1. AlGa3TiO8 (Cm): r2SCAN meta-GGA min. optical phonon freq. at Γ (imag. as negative) 81.46 cm^-1, average electronic part of the relative permittivity 3.933, long-wavelength index of refraction (isotropic average) 1.983